Within harmonic transition-state theory on r2SCAN+rVV10//rev-vdW-DF2, I elimination from cyclo[CH(SiI3)CHCHCHCH]* to give cyclo[CH(SiI2)CHCHCHCH]* + I* on the Si-terminated (011) face of RhSi in the MnP structure (b < a < c) (remark: the same calculation in rev-vdW-DF2 missed its lab check on barriers; the barrier may be too low, as DFT didn't follow the whole path) is found to have a lg(k_fwd/s⁻¹) at 200 °C of 4.1, a lg(k_fwd/s⁻¹) at 300 °C of 5.6, a lg(k_fwd/s⁻¹) at 400 °C of 6.7, a base-10 logarithm of the per-site reverse rate constant in s⁻¹ at 300 °C and unit coverages of -14.0 and a log10 of the fraction of gas-phase collisions with the surface that lead to reaction at 300 °C of 0.0.
gaseous NiI (name: nickel monoiodide) was studied in r2SCAN-D4//ωB97X-D3(BJ) (remark: not checked against measurements; the double hybrid and the other functionals disagree; includes a large, rough spin-orbit shift; a ground state's spin is unsure), where its first adiabatic ionization energy equals 8.12 eV.
Within DD-PBE0, interstitial O in amorphous In-Ga-Zn-O with an In:Ga:Zn atomic ratio of 1:3:2 (at a site where it rests at charge 0 as a peroxide ion, with O bonded to Ga at 1.89 Å, In at 2.13 Å, and O bonded to Ga at 1.93 Å, In at 2.55 Å) (remark: a learned potential made the glass; not checked against measurements, and a related check on crystals missed; a single hole may be bound too weakly; one site in one model) is found to have an effective correlation energy U of -1.09 eV.
Within r2SCAN+rVV10, the added Zr atom (originally bonded to 6 F) carrying 1 Cl (the surface has 1 F fewer) on β-ZrF4(100) with one added ZrF4 unit (1.54 nm² cell) is found to have a Bader partial charge on the zirconium atom of 2.77 e, an outward relaxation of the Zr atom of 0.00 Å, a length of the shortest bond between Zr and a surface atom of 2.09 Å and a remaining surface coordination of the Zr atom, ligands excluded of 4.